DFT results

Calculations on an O atom (bonded to 1 Ga and 3 Zn; 3.02 Å from the defect) at interstitial H (charge -1; as H on metal; nearest metals Zn at 1.6 Å, Zn at 1.9 Å, In at 2.5 Å, Zn at 2.7 Å and In at 2.8 Å) in amorphous InGaZnO4 (cooled at 3 K/ps) with DFT (r2SCAN) (remark: not checked against measurements; a learned potential made the glass; usually not the lowest form at this charge; includes a lasting rearrangement of the glass; without the cell's charged background, about 0.2 eV higher per unit of positive charge; with the core hole its sign may differ) yield an O 1s XPS binding energy shift (initial-state approximation) referenced to the mean of all O sites in the defect-free film of 0.40 eV and an initial-state contribution to the O 1s binding energy shift, referenced to the same atom with no defect present of 0.11 eV.